MACE-MPA-0 (machine-learned potential) gives orthorhombic HfZrTi$_6$Si$_8$ (hafnium zirconium titanium silicide) [Cmmm] an ω$_{max}$(Γ) of the simulation cell of 377.8 cm-1.
SevenNet-0 (machine-learned potential) gives a neutral oxygen monovacancy (site 3 of 3) in rhombohedral ordered Mg$_{0.8}$Zn$_{0.2}$O [R-3m] (40 atoms per supercell, pure elements as reference) a ΔE$_f$ of 5.76 eV.